Computed values

Formula; Space group; System; Functional; H-Zr bond distance at the defect site [Å]
HfZrO4; Pc; Y on Hf's site next to interstitial H, polar orthorhombic phase, Hf and Zr in alternate (001) planes, charge -2, C1 symmetry; PBEsol at r2SCAN's lattice; 2.004